Simulation summary

LaPd2Ga in P63/mmc, on the lattice of ScPd2Ga by DFT-PBEsol => electronic DOS in a window of about ±0.2 eV centered on the Fermi energy 0.450 states/eV per atom